Calculated properties

According to r2SCAN+rVV10 with HSE06 band edges, ZrN (100) deposited on IrF3 (01-12) (remark: this method failed a lab check: a barrier's change between two metals on one substrate) has a Schottky barrier height for electrons of 2.22 eV and a Schottky barrier height for holes of 1.01 eV. According to r2SCAN+rVV10, Pt (111) on FeSn2 (110) has a W_sep of 2.90 J m-2, a shortest interatomic distance across the interface of 2.61 Å and a work function of Pt minus that of FeSn2 of 1.30 eV. At the r2SCAN+rVV10 level, Ga7Te10 (01-12) on Ca2Al2O5 (010) shows a W_sep of 0.793 J m-2, a shortest interatomic distance across the interface of 1.86 Å and a potential step due to the interface dipole of 0.961 eV. According to r2SCAN+rVV10, Fm-3m Li2S(111) on Fd-3m Ge(111) has a W_sep of 0.531 J m-2, a shortest interatomic distance across the interface of 2.99 Å and a potential step due to the interface dipole of -1.05 eV. At the r2SCAN+rVV10 level, Mo3Al2C (100) on HgCdTe2 (001) [zincblende (100)] shows a shortest interatomic distance across the interface of 2.49 Å and a potential step due to the interface dipole of -0.191 eV. According to r2SCAN+rVV10 with HSE06 band edges, Ag (110) deposited on LaFeO3 (100) (remark: this method failed a lab check: a barrier's change between two metals on one substrate) has a Schottky barrier height for electrons of 1.07 eV and a Schottky barrier height for holes of 2.59 eV. According to r2SCAN+rVV10, Ag2SeO4 (001) on hexagonal MoTe2 (0001) has a W_sep of 0.511 J m-2, a shortest interatomic distance across the interface of 3.00 Å and a potential step due to the interface dipole of 1.13 eV. At the r2SCAN+rVV10 with HSE06 band edges level, the KCl (001) (rock salt type)–Ce (001) interface shows a Schottky barrier height for electrons of 1.25 eV. At the r2SCAN+rVV10 level, P4/nmm LaCuOSe(102) on I41/amd BaCu2O2(001) shows a W_sep of 1.17 J m-2, a shortest interatomic distance across the interface of 1.89 Å and a potential step due to the interface dipole of 1.68 eV. At the r2SCAN+rVV10 with HSE06 band edges level, BaSe (100) on top of ZnTe (110) shows a valence band offset E_v(BaSe) − E_v(ZnTe) of -0.694 eV and a conduction band offset E_c(BaSe) − E_c(ZnTe) of -0.0601 eV. At the r2SCAN+rVV10 level, cubic CdS (111)A on RbLaS2 (0001), fit 2 shows a W_sep of 0.533 J m-2, a shortest interatomic distance across the interface of 2.74 Å and a potential step due to the interface dipole of 3.67 eV. According to r2SCAN+rVV10, MgO (100) on BaHfN2 (001) has a W_sep of 0.725 J m-2, a shortest interatomic distance across the interface of 2.32 Å and a potential step due to the interface dipole of 1.85 eV. According to r2SCAN+rVV10 with HSE06 band edges, Ibam SiS2(010) on Pm-3m SrTiO3(100) has a valence band offset E_v(SiS2) − E_v(SrTiO3) of -0.675 eV and a conduction band offset E_c(SiS2) − E_c(SrTiO3) of -0.134 eV. At the r2SCAN+rVV10 with HSE06 band edges level, LaLuO3 (100) on top of LaYO3 (100) shows a valence band offset E_v(LaLuO3) − E_v(LaYO3) of -0.0379 eV and a conduction band offset E_c(LaLuO3) − E_c(LaYO3) of 0.162 eV. At the r2SCAN+rVV10 level, NiGe (001) on Si3Ge (210) [diamond structure (310)] shows a shortest interatomic distance across the interface of 2.31 Å and a potential step due to the interface dipole of -0.309 eV. At the r2SCAN+rVV10 level, PtSi (011) on GeS2 (001) shows a shortest interatomic distance across the interface of 2.08 Å and a potential step due to the interface dipole of -0.335 eV. At the r2SCAN+rVV10 level, Pm-3m TiRu(110) on I-43d Bi4Si3O12(110) shows a shortest interatomic distance across the interface of 1.85 Å and a potential step due to the interface dipole of 0.405 eV. At the r2SCAN+rVV10 with HSE06 band edges level, Au (111) deposited on Ag2O3 (010), fit 2 (remark: this method failed a lab check: a barrier's change between two metals on one substrate) shows a Schottky barrier height for electrons of 0.592 eV and a Schottky barrier height for holes of 1.11 eV. At the r2SCAN level, NbB2 on InP(110) shows a specific interfacial energy of 1.18 J m-2. According to r2SCAN, the (201) surface of Y3TaN4 (space group Cmmm) has a surface formation energy of 1.16 J m-2. According to r2SCAN+rVV10 with HSE06 band edges, FeCo (110) deposited on SrTiO3 (110) (remark: this method failed a lab check: a barrier's change between two metals on one substrate) has a Schottky barrier height for electrons of 0.133 eV and a Schottky barrier height for holes of 3.20 eV. At the r2SCAN+rVV10 with HSE06 band edges level, AlInP2 (100) [zincblende (110)] on top of BaMg2As2 (0001) shows a valence band offset E_v(AlInP2) − E_v(BaMg2As2) of -0.179 eV and a conduction band offset E_c(AlInP2) − E_c(BaMg2As2) of 0.434 eV. According to r2SCAN+rVV10, AgCl (100) on WSe2 (0001) has a W_sep of 0.448 J m-2, a shortest interatomic distance across the interface of 3.25 Å and a potential step due to the interface dipole of 0.606 eV. At the r2SCAN+rVV10 with HSE06 band edges level, LiF (100) on top of Sr3Ti2O7 (001) shows a valence band offset E_v(LiF) − E_v(Sr3Ti2O7) of -3.77 eV and a conduction band offset E_c(LiF) − E_c(Sr3Ti2O7) of 4.62 eV.